First-principles data

formula & symmetry & functional & result \\
\hline
nickel titanium (TiNi) & R-3m & r²SCAN+rVV10 & density of states N(E) averaged over approximately EF ± 0.2 eV 1.007 states/eV per atom; avg. Fermi velocity vF 2.114 10⁵ m/s; total energy with respect to the P4/nmm structure 214.4 meV/atom \\
NbSi & Cmmm & PET-OMat-S (machine-learned potential) & formation enthalpy -0.31 eV/atom \\